Computed values

* gallium(III) arsenide (GaAs), hydrogen–vacancy defect pair (H_i–v_Ga), charge 0, spin 1, about Cs symmetry, nucleus: As with 4 Ga at 2.45 to 2.47 Å, 4.06 Å from the atom with the most spin, mean of 2 alike: r2SCAN on HSE06 geometries (remark: the ground state is unsure; the isotropic part lacks core polarization; in a test radical the isotropic part was over 25% off the all-electron value) A_iso(⁷⁵As) 10.4 MHz, axial component T of the As-75 hyperfine tensor (A∥ = a_iso + 2T) 9.49 MHz